DFT results

- unsupported (111) nanosheet comprising 5 cationic layers of orthorhombic Pca21-Hf0.5Zr0.5O2, c-axis polar, Hf and Zr planes alternating, 1 O²⁻ moved from the negative face to the positive face per 45 Å² cell: r2SCAN+rVV10 (remark: not checked against measurements; the k-mesh can miss a band edge) χ (bulk CBM, P⁺ surface) 1.76 eV, electron affinity (EA) based on the bulk conduction band edge, on the face with negative polarisation charge 1.49 eV
- isolated slab with 5 metal-atom layers built from bulk non-polar Pbcn HfO2 in the (111) orientation, hkl for a 4.9 × 5.7 × 5.2 Å cell, ε_biax = -3%, bare: one-shot HSE06 on r2SCAN+rVV10 orbitals and geometries (remark: not checked against measurements; it may have no barrier to the lower form; only metastable; the k-mesh can miss a band edge) bulk-based electron affinity of the surface with the higher vacuum level 2.14 eV, electron affinity from the bulk CBM at the surface with the lower vacuum level 1.39 eV
- isolated slab with 6 metal-atom layers built from bulk non-polar Pbcn ZrO2 in the (001) orientation, top and bottom surfaces each with 1 H2O added per 28 Å², Miller indices of the 5.0 × 5.6 × 5.2 Å cell: r2SCAN+rVV10 (remark: not checked against measurements; the Pbcn crystal isn't quite a minimum; it may have no barrier to the lower form; sensitive to the arrangement of H; only metastable; the k-mesh can miss a band edge) electron affinity averaged over both surfaces 1.89 eV